First-principles data

[DFT-PBEsol] wolframite-type manganese tungstate, niobium incorporated on the tungsten sublattice, on 1 of 4 sublattice sites: net magnetic moment of the simulation cell (spin only) = 19 Bohr magnetons, largest atomic spin magnetic moment = 4.155 Bohr magnetons
[SevenNet-0 (machine-learned potential)] CeNiAs (P63/mmc), (11-20) surface, 4.0 Å film: E_surf = 1.12 J/m²